Simulation summary

compound  space group  case  functional  remark  result
WNiP  P-62m  uniaxial strain ε = -2.4% along [0001]  rSCAN  -  density of states within about 0.2 eV of the Fermi level 0.669 states/eV per atom
Pt7Al  Fm-3m  -  WC  -  density of states within about 0.2 eV of the Fermi level 1.187 states/eV per atom
Y3Pt2Hg3  P-62m  -  BEEF-vdW  -  density of states within about 0.2 eV of the Fermi level 0.663 states/eV per atom
Mo3NbCN3  Amm2  cell parameters taken from Zr3NbCN3  TM  -  density of states within about 0.2 eV of the Fermi level 0.703 states/eV per atom
A15 Ta3Au  -  uniaxial strain ε = -1.2% along [110]  DFT-LDA  -  density of states within about 0.2 eV of the Fermi level 1.476 states/eV per atom
Zr2Mo2C3N  R-3m  -  SCAN+rVV10  -  density of states within about 0.2 eV of the Fermi level 0.353 states/eV per atom
InSbSTe2  Imm2  -  r2SCAN meta-GGA  doubtful: it relaxed to a cell whose proportions differ from the given one's by over 8%  density of states within about 0.2 eV of the Fermi level 0.337 states/eV per atom
Pb2CuWO6  Fm-3m  cell parameters taken from Pb2MnWO6  r2SCAN meta-GGA  -  density of states within about 0.2 eV of the Fermi level 0.219 states/eV per atom; spin polarisation near the Fermi level -100 %; largest spin moment on one atom 0.677 μB
Fe5Sn  P4/mmm  -  r2SCAN meta-GGA  -  density of states within about 0.2 eV of the Fermi level 0.609 states/eV per atom; spin polarisation near the Fermi level -47.00 %; shear modulus (Hill average) 49.23 GPa; Young's modulus (Hill average) 130.8 GPa; elastic constant C11 160.6 GPa; elastic constant C12 127.4 GPa
Cu5Si  P-62m  -  mBEEF  -  density of states within about 0.2 eV of the Fermi level 0.296 states/eV per atom
Cd4Sb2S  I4/mmm  -  DFT-LDA  -  density of states within about 0.2 eV of the Fermi level 0.399 states/eV per atom
TaPtS2Te2  P2/m  -  rev-vdW-DF2  -  density of states within about 0.2 eV of the Fermi level 0.531 states/eV per atom